Task: estimate the r²SCAN result for Zn₃BeAl₈O₁₆ (zinc beryllium aluminum oxide) [P6₃mc].
Answer: calculated minimum direct energy gap 5.09 eV

Task: estimate the HSE06 result for LaZnGa₂AlP₄O [P6₃mc].
Answer: calculated minimum direct energy gap 2.06 eV, density 4.26 g/cm³ and formation energy with respect to competing phases 51 meV atom⁻¹

Q: What does HSE06 give for Er₂HfS₅ (erbium hafnium sulfide) [C2/m] (remark: 4f levels left out)?
A: The calculated minimum direct energy gap is 2.57 eV.

Q: What does HSE06 give for CaLa(O2)2F [Cm]?
A: The calculated minimum direct energy gap is 5.60 eV.